First-principles data

gas-phase negative ion formation via e⁻ + MoFCl4 → MoCl4 + F⁻
functional: r2SCAN-D4//ωB97X-D3(BJ)
remark: not checked against measurements
thermochemical threshold at 0 K: 0.29 eV

interstitial vanadium inside the layer in free-standing monolayer 2H-MoSe2
functional: HSE06
remark: not checked against measurements
binding energy of the free neutral atom to the sheet (positive if bound): 1.22 eV

4H-SiC in P63mc, Ni on Si's site, on the hexagonal site of Si, net spin 1 μB at charge +1 and 2 μB at charge 0
functional: HISS
remark: such barriers missed their lab check, and real ones can be far lower
Marcus barrier for hole capture in charge state 0: 0.02 eV

amorphous In-Zn oxide (In:Zn = 1:2), In atom (bonded to 5 O; 3.25 Å from the defect) at interstitial H (charge -1; as H on metal; nearest metals Zn at 1.6 Å, In at 2.0 Å, Zn at 2.3 Å, Zn at 2.8 Å and In at 3.3 Å)
functional: LAK on r2SCAN geometries
remark: such values missed their lab check, which had only other elements; a learned potential made the glass; usually not the lowest form at this charge
¹¹⁵In quadrupolar coupling constant C_Q: 171 MHz

(EtCp)Rh(CO)2/purge/CH3CH(CH3)OH/purge sequence for thermal ALD of Rh on Rh(111), doses: 10 Pa for 2 s then 100 Pa for 10 s, with 5 s purges
functional: a mean-field microkinetic model on optB88-vdW//rev-vdW-DF2 (worse than guessing on published processes)
remark: this model missed its lab check; the model has no sink for the precursor's carbon, so any that stays limits growth; self-limited growth, with solid C favoured
net growth per cycle of rhodium at a deposition temperature of 200 °C: 0.38 atoms/nm²
net growth per cycle of rhodium at a deposition temperature of 300 °C: 2.3 atoms/nm²
net growth per cycle of rhodium at a deposition temperature of 400 °C: 3.8 atoms/nm²

slab model of the orthorhombic Pca21 HfO2 (110) surface (free-standing, 8 cation layers), polar axis c, with 2 H2O taken up on each face per 36 Å² cell
functional: one-shot HSE06 on r2SCAN+rVV10 orbitals and geometries
remark: not checked against measurements
energy above the monoclinic bulk (space group P21/c), with H2O referenced to the free molecule at 0 K: 93.0 meV per cation
parent-crystal ΔE vs. bulk monoclinic (P21/c): 71.9 meV per cation

B in place of one Si atom 4.4 Å below the Si-terminated tetragonal MoSi2(112) surface
functional: RPBE on rescaled rev-vdW-DF2 geometries
remark: the same calculation in rev-vdW-DF2 missed its lab check on pure metals
energy change on replacing one silicon atom with boron drawn from gaseous BH3 less 3/2 H2, the removed atom going to solid silicon: 0.97 eV

fragmentation of adsorbed CH3C(C)CH2 into CH3CC and CH2 adspecies on Al-terminated Al3Ta(110)
functional: r2SCAN+rVV10//rev-vdW-DF2
remark: the same calculation in rev-vdW-DF2 missed its lab check
forward activation barrier from the adsorbed reactant: 1.18 eV